First-principles data

Within r2SCAN+D3(BJ), TiMo3S6Te2 (P3m1) (+1.6% biaxial strain in the (0001) plane) is found to have a lattice strain perpendicular to the (0001) planes of -0.727 %.

2H-copper(I) chromite (ε_biax = +1.5% in the (0001) plane) was studied in DFT (PBEsol), where its lattice strain perpendicular to the (0001) planes equals -0.882 %.

Within DFT (r2SCAN), Co6Ge4Si2Zr (P-6m2) (ε_biax = +2% in the (0001) plane) is found to have a lattice strain perpendicular to the (0001) planes of -1.022 %.

Within r2SCAN+D3(BJ), Ga2S2Te (R-3m) (ε_biax = -1% in the (0001) plane) is found to have a lattice strain perpendicular to the (0001) planes of 0.627 %.

CrF6Tl (R-3) (ε_biax = +1.5% in the (0001) plane) was studied in DFT (PBEsol), where its lattice strain perpendicular to the (0001) planes equals -1.187 %.

Fe3Si2 (R-3m) (ε_biax = -2.25% in the (0001) plane) was studied in DFT (PBEsol), where its lattice strain perpendicular to the (0001) planes equals 1.463 %.

Within r2SCAN+rVV10, MoS4Se2Ta2 (P-6m2) (ε_biax = +3% in the (0001) plane) is found to have a lattice strain perpendicular to the (0001) planes of -0.897 %.

Within DFT (r2SCAN), IrNi3Ti4 (R-3m) (ε_biax = +1.6% in the (0001) plane) is found to have a lattice strain perpendicular to the (0001) planes of -1.755 %.

Within r2SCAN+D3(BJ), S7TeW3Zr (P3m1) (ε_biax = -0.8% in the (0001) plane) is found to have a lattice strain perpendicular to the (0001) planes of 0.261 %.

Within DFT (r2SCAN), B3ReU (P63/mmc) (ε_biax = +2.4% in the (0001) plane) is found to have a lattice strain perpendicular to the (0001) planes of -1.065 %.

Ag2Cu3Ru (P3m1) (ε_biax = +2.4% in the (0001) plane) was studied in DFT (PBEsol), where its lattice strain perpendicular to the (0001) planes equals -1.861 %.

FeO6RuSr (P-31c) (ε_biax = -3% in the (0001) plane) was studied in hybrid DFT (HSE06), where its lattice strain perpendicular to the (0001) planes equals 2.962 %.